DFT results

With DFT (PBEsol), we obtain for PdHf2 (I4/mmm, No. 139) a bulk resistivity at room temperature of 15.8 μΩ·cm.